Computed values

formula	symmetry	theory	remark	heat of formation [eV per atom]
SrAg2Te2	P-3m1	PET-OMat-S (machine-learned potential)	-	-0.75
SrZnInSi2	Imm2	HSE06	-	-0.14
VCo2Zn	P4/mmm	RPA@r2SCAN	-	-0.10
AlGaAsSb	Cc	LAK	doubtful: it includes the strain energy of another functional's geometry	-0.37
Mn2FeSn3	Cmmm	PBEsol	-	-0.06
Cu2CdGeSe3S	P1	PET-OMat-S (machine-learned potential)	-	-0.34
K2Li4BiAs	Pmm2	r2SCAN+SOC	-	-0.64
HfZr2BC	C2/c	LDA	doubtful: it includes the strain energy of another functional's geometry	-0.56
Hg5Se2Te3	R3m	r²SCAN	-	-0.21
Sn3STe3Se2	P1	LDA	doubtful: it includes the strain energy of another functional's geometry	-0.18
Ru6Zn4SiGe	C2/m	PBEsol	-	-0.13
Sr2IrSnN2	Pmmm	r2SCAN+rVV10	-	-0.63